DFT results

Ca3PdAg2 (space group P4/mmm, No. 123)
functional: PBEsol
K0: 48 GPa

Ga4Al2As5Sb (space group P3m1)
functional: HSE06
calculated minimum direct band gap: 0.692 eV
hole effective mass (harmonic mean over directions): 0.244 m₀
G_Hill: 42.58 GPa
Young's modulus (Voigt–Reuss–Hill average): 105.8 GPa
C11: 129.6 GPa
C12: 42.41 GPa

Sr3Sc2O5S (space group P4/mmm), +0.75% biaxial strain in the (001) plane
functional: PET-MAD-S 1.6 (machine-learned potential)
atomic volume: 16.3 A^3/atom

Hf4Te3Se (space group C2)
functional: r2SCAN
lattice parameter a: 5.283 Å
b lattice parameter: 12.91 Å
c-axis lattice parameter: 5.279 Å
density: 10.84 g cm⁻³
average nearest-neighbor distance: 2.815 Å
angle between the a and c axes of the conventional cell: 90.02 °